- WSSe, 2D form, in-plane εxx = εyy = -0.8%: GFN1-xTB (tight binding) strain energy per atom 1.608 meV per atom, mean in-plane stress (σxx + σyy)/2 (negative in compression) -1.079 N/m
- monoclinic Y2GeSnO7 (Cm, No. 8), (010) in-plane biaxial strain of -2.25%, no out-of-plane cell relaxation: LAK (remark: doubtful: it includes the strain energy of another functional's geometry) strain energy per atom 12.40 meV per atom